First-principles data

When tetragonal Cl6 Cr1 Mn1 Tl2 [P4/mmm] (-3% uniaxial strain along [100], other dimensions held) is calculated with GGA-PBE, the net magnetic moment μ is 0.90 μB/atom.

We ran GGA-PBEsol on TaMnB4 [R3m] (+2% biaxial strain in the (0001) plane) and found that its net magnetic moment μ is 0.22 μB/atom.